Simulation summary

Calculations on dissociation of adsorbed Zr(C2H5)F3 into Zr(C2H4)F3* and H* on Al-terminated ZrAl3(110) (D0₂₃ structure) with RPBE//rev-vdW-DF2 (remark: this method puts whole depositions too far uphill) yield a ΔE_r (each adsorbed species calculated separately) of 0.13 eV.

Calculations on the gas-phase dissociation SbMe2(OSiMe3) → SbMe(OSiMe3) + CH3 with CCSD(T)//ωB97X-D3(BJ) (remark: not checked against measurements) yield a BDE at 0 K of 2.53 eV.

Calculations on cleavage through a sheet of Ta on Ru sites in the (0001) plane of Ru (P63/mmc) (15.79 Ta per nm² or 1 per primitive cell of the plane, neutral cell, cut between atomic planes 2.13 Å apart) with r²SCAN (remark: may be of another magnetic state) yield an unrelaxed E_sep (opening δ = 0.25 Å) of 0.420 J/m^2, an unrelaxed E_sep (opening δ = 0.45 Å) of 1.105 J/m^2, an unrelaxed E_sep (opening δ = 0.57 Å) of 1.566 J/m^2, an unrelaxed E_sep (opening δ = 0.65 Å) of 1.875 J/m^2, an unrelaxed E_sep (opening δ = 0.9 Å) of 2.787 J/m^2 and an unrelaxed E_sep (opening δ = 1.4 Å) of 4.158 J/m^2.

With transition-state theory on RPBE with PBEsol's prefactor, we obtain for an isolated Sn adatom at the B-type step (triangular microfacet) on Ti(0001) (remark: the same calculation in r2SCAN+rVV10 missed its lab check on barriers; the adatom is metastable, as it's lower once it enters or rearranges the surface; the prefactor is assumed, and may be tenfold off; only a scale, as the barrier is under 3 kT) a k_ex,down per path (T = 250 °C) of 1e+11 s⁻¹ and a k_ex,down per path (T = 400 °C) of 2e+11 s⁻¹.